Calculated properties

| Formula | Symmetry | System | Method | Remark | Result |
|---|---|---|---|---|---|
| monoclinic HfO2 | P21/c | nickel interstitial, charge +1, spin 1/2, about Ci symmetry, nucleus: Hf with 7 O at 2.05 to 2.22 Å, 2.93 Å from the atom with the most spin, mean of 2 alike | PBEsol on HSE06 geometries | - | ∫(ρ↑ − ρ↓) dV over the atom's Voronoi cell -0.002 electrons |
| 4H-SiC | - | fluorine replacing carbon, 4H polytype, charge 0, spin 1/2, on the quasi-cubic site of C, about Cs symmetry, nucleus: Si with 4 C at 1.87 to 1.89 Å, 3.33 Å from the atom with the most spin | r²SCAN on HSE06 geometries | - | ∫(ρ↑ − ρ↓) dV over the atom's Voronoi cell 0.020 electrons |
| β-Si3N4 | P63/m | C on N's site next to a vacancy of N, charge -1, spin 1/2, on the N site with 3 Si at a mean 1.73 Å and the N site with 3 Si at a mean 1.74 Å, about Cs symmetry, nucleus: Si with 2 N at 1.77 Å and 1 C at 1.78 Å, 3.0 Å from the atom with the most spin | PBEsol on HSE06 geometries | - | ∫(ρ↑ − ρ↓) dV over the atom's Voronoi cell 0.124 electrons |
| diamond cubic Si | Fd-3m | copper at a substitutional site, charge +1, spin 1, about C3v symmetry, nucleus: Si with 4 Si at 2.35 to 2.38 Å, 5.87 Å from the atom with the most spin, mean of 3 alike | PBEsol on HSE06 geometries | the ground state is unsure | ∫(ρ↑ − ρ↓) dV over the atom's Voronoi cell 0.021 electrons |
| zincite (ZnO) | - | copper replacing zinc complexed with a vacant zinc site, charge 0, spin 3/2, about C1 symmetry, nucleus: Cu with 4 O at 1.82 to 1.94 Å, part of the defect and with the most spin | r²SCAN on HSE06 geometries | another electronic state than HSE06's; sensitive to the k-mesh | ∫(ρ↑ − ρ↓) dV over the atom's Voronoi cell 0.899 electrons |
| rutile TiO2 | - | aluminum replacing titanium complexed with a vacant oxygen site, charge 0, spin 1/2, about C1 symmetry, nucleus: Ti with 6 O at 1.86 to 2.04 Å, 2.8 Å from the atom with the most spin | r²SCAN on HSE06 geometries | - | ∫(ρ↑ − ρ↓) dV over the atom's Voronoi cell 0.187 electrons |
| HfZrO4 | Pc | Cu on Hf's site, polar orthorhombic phase, Hf and Zr in alternate (001) planes, charge +2, spin 3/2, about C1 symmetry, nucleus: Hf with 7 O at 2.04 to 2.21 Å, 3.64 Å from the atom with the most spin | DD-PBE0 on HSE06 geometries | a lower, rearranged state exists | ∫(ρ↑ − ρ↓) dV over the atom's Voronoi cell -0.018 electrons |
| zinc blende SiGe | - | vacant germanium site, an ordered alloy, charge -1, spin 1/2, about Cs symmetry, nucleus: Ge with 4 Si at 2.40 to 2.42 Å, 6.26 Å from the atom with the most spin | DD-PBE0 on HSE06 geometries | a lower, rearranged state exists; the state is in doubt; the ground state is unsure | ∫(ρ↑ − ρ↓) dV over the atom's Voronoi cell 0.014 electrons |
| rutile SnO2 | P42/mnm | Mg on Sn's site, charge +1, spin 3/2, about Cs symmetry, nucleus: Sn with 6 O at 2.02 to 2.20 Å, 2.2 Å from the atom with the most spin, mean of 2 alike | DD-PBE0 on HSE06 geometries | a lower, rearranged state exists; the ground state is unsure | ∫(ρ↑ − ρ↓) dV over the atom's Voronoi cell -0.007 electrons |
| m-ZrO2 | - | chlorine replacing oxygen, charge 0, spin 1/2, on the O site with 3 Zr at a mean 2.09 Å, about C1 symmetry, nucleus: Zr with 6 O at 2.10 to 2.27 Å and 1 Cl at 2.44 Å, with the most spin | HSE06 | - | ∫(ρ↑ − ρ↓) dV over the atom's Voronoi cell 0.392 electrons; Ns↑ − Ns↓ in the atom's PAW sphere 0.029 electrons; d-orbital spin population in the atom's PAW sphere 0.291 electrons |
| wurtzite GaN | - | iron interstitial, charge +1, spin 3/2, about C3v symmetry, nucleus: Ga with 4 N at 1.92 to 2.01 Å and 1 Fe at 2.53 Å, 2.53 Å from the atom with the most spin, mean of 3 alike | HSE06 | - | ∫(ρ↑ − ρ↓) dV over the atom's Voronoi cell -0.001 electrons; Ns↑ − Ns↓ in the atom's PAW sphere -0.001 electrons; PAW-sphere p spin population of the atom -0.001 electrons |
| zinc-blende InP | F-43m | O on P's site, charge 0, spin 1/2, about Td symmetry, nucleus: P with 4 In at 2.56 Å, 10.22 Å from the atom with the most spin, mean of 4 alike | HSE06 | - | ∫(ρ↑ − ρ↓) dV over the atom's Voronoi cell 0.001 electrons |
| quartz (SiO2) | P3221 | aluminum replacing silicon complexed with nitrogen replacing oxygen, charge +1, spin 1/2, about C1 symmetry, nucleus: Si with 4 O at 1.58 to 1.73 Å, 2.84 Å from the atom with the most spin | HSE06 | - | ∫(ρ↑ − ρ↓) dV over the atom's Voronoi cell 0.004 electrons; Ns↑ − Ns↓ in the atom's PAW sphere -0.001 electrons; PAW-sphere p spin population of the atom -0.002 electrons; d-orbital spin population in the atom's PAW sphere 0.002 electrons |
| wurtzite AlN | P63mc | Si on N's site, charge +2, spin 3/2, about C3v symmetry, nucleus: Al with 4 N at 1.85 to 1.94 Å and 1 Al at 2.61 Å, 4.6 Å from the atom with the most spin, mean of 3 alike | DD-PBE0 on HSE06 geometries | - | ∫(ρ↑ − ρ↓) dV over the atom's Voronoi cell 0.009 electrons |
| alpha-Al2O3 | R-3c | phosphorus replacing aluminum, charge -1, spin 1/2, about C3 symmetry, nucleus: P with 3 O at 1.88 to 1.90 Å, part of the defect and with the most spin | PBEsol on HSE06 geometries | - | ∫(ρ↑ − ρ↓) dV over the atom's Voronoi cell 0.644 electrons |
| N2 O1 Si2 | Cmc21 | oxygen–silicon divacancy, charge 0, spin 1, about C1 symmetry, nucleus: Si with 1 O at 1.62 Å and 3 N at 1.70 to 1.74 Å, 3.4 Å from the atom with the most spin | DD-PBE0 on HSE06 geometries | the ground state is unsure | ∫(ρ↑ − ρ↓) dV over the atom's Voronoi cell 0.004 electrons |
| Ga1 In1 O4 Zn1 | P2/m | gallium–oxygen divacancy, Ga and Zn ordered in rows, charge 0, spin 1/2, on the O site with 2 Ga and 2 Zn at a mean 1.99 Å, about C1 symmetry, nucleus: Ga with 5 O at 1.87 to 2.17 Å, 1.88 Å from the atom with the most spin | r²SCAN on HSE06 geometries | - | ∫(ρ↑ − ρ↓) dV over the atom's Voronoi cell -0.010 electrons |
| alpha-Ge | - | single vacancy complexed with an oxygen interstitial, at the measured lattice, charge -1, spin 1/2, about Cs symmetry, nucleus: Ge with 3 Ge at 2.46 to 2.55 Å, 3.19 Å from the atom with the most spin | PBEsol on HSE06 geometries | probably depends on the cell's size; sensitive to the k-mesh | ∫(ρ↑ − ρ↓) dV over the atom's Voronoi cell 0.119 electrons |
| zinc-blende GaP | F-43m | vacancy of Ga, charge 0, spin 3/2, about Td symmetry, nucleus: P with 4 Ga at 2.36 to 2.38 Å, 3.9 Å from the atom with the most spin, mean of 12 alike | DD-PBE0 on HSE06 geometries | - | ∫(ρ↑ − ρ↓) dV over the atom's Voronoi cell 0.042 electrons |